Calculated properties

We ran optPBE-vdW on AsBiSb2Sn2Zn2 (C2, No. 5) and found that its density of states within about 0.2 eV of the Fermi level is 0.051 states/eV per atom.
We ran WC on Ir3MoTi4 (I4/mmm, No. 139) and found that its density of states within about 0.2 eV of the Fermi level is 0.550 states/eV per atom.